* CoZr3Ni2Si3 (P3m1): vdW-DF-C09 (remark: doubtful: it includes the strain energy of another functional's geometry) formation energy -0.48 eV atom⁻¹